Simulation summary

## BPtRh2Sc (P4/mmm)
r2SCAN meta-GGA results
minimum Pt–B interatomic distance: 2.06 Å
minimum Rh–B interatomic distance: 2.06 Å
minimum Sc–Rh interatomic distance: 2.92 Å

## RaH2SiP4O14 (P-1)
r2SCAN meta-GGA results
occupation n_2p per O atom: 5.1
occupied O 2p band center relative to the valence band maximum: -2.84 eV

## AlRhSi2Sr (I-4m2)
HSE06 hybrid DFT results
theoretical bandgap: 0.00 eV

## ClFOSn2 (Cmme)
r2SCAN meta-GGA results
Bader partial charge averaged over Sn sites: 1.46 e
Bader partial charge averaged over O sites: -1.33 e
Bader partial charge averaged over Cl sites: -0.76 e
Bader partial charge averaged over F sites: -0.83 e